First-principles data

formula  space group  system  functional  remark  energy of substitution [eV]
orthorhombic Sr$_5$InGe$_2$  Fmmm  substitutional Al on the In site ($\mathrm{Al_{In}}$), on 1 of 4 sublattice sites  PET-OMAD-S (machine-learned potential)  -  0.77
rock-salt gallium telluride  -  substitutional B on the Te site ($\mathrm{B_{Te}}$), on 1 of 16 sublattice sites  r2SCAN+D3(BJ)-ATM+SOC  doubtful: it includes the strain energy of another functional's geometry  2.68